compound	theory	work of separation [J/m²]	shortest distance across [Å]	interface dipole [eV]
Ba₂NF (0001) (R3̄m) grown on NiCl₂ (0001) (R3̄m)	r2SCAN+rVV10	0.435	2.86	-2.29